Simulation summary

| Formula | Space group | Functional | Atomic volume [A^3/atom] |
|---|---|---|---|
| CsKSnCl6 | F-43m | rev-vdW-DF2 | 30 |